DFT results

Compound  Symmetry  Case  Theory  Remark  Result
tetragonal Y2Zn2Al  #127  -  GGA-PBEsol  without LO-TO splitting  highest-frequency Γ mode without LO–TO splitting 223 cm-1
tetragonal SrIr2Si2  #139  (100) slab, t_film = 16.4 Å  HSE  -  calculated energy band gap 0.0 eV